1. Pt3K2 (P6_3/mmc): r2SCAN+rVV10 theoretical density 9.16 g/cc, cohesive energy 4.10 eV/atom, electronic density of states at the Fermi level N(E_F) 0.59 per eV per atom